DFT results

HfTi₂N₂ in Immm, #71
functional: r2SCAN meta-GGA
density of states within about 0.2 eV of the Fermi level: 0.388 states/eV per atom